First-principles data

When a (11-20) slab of Ga2NP (R3m) (7.0 Å slab) is calculated with GGA-PBEsol, the surface energy is 0.6 J/m². When In2PAs (P-4m2) is calculated with GGA-PBE, the lattice constant a is 4.294 Å and the lattice constant c is 6.076 Å. We ran GGA-PBEsol on a (11-20) slab of titanium cadmium aluminum carbide Ti4CdAlC2 (P-6m2) (6.1 Å slab) and found that its mean distance to the nearest neighbour is 2.197 Å, its distance between the film's outermost nuclei is 4.454 Å and its shortest distance between two atoms is 1.956 Å. When a (0001) slab of hcp Pd (P63/mmc) (6.8 Å slab) is calculated with GGA-PBEsol, the surface energy is 1.6 J/m². Experiment gives Pd (fcc, Fm-3m) a mean surface energy of 2.1 J/m².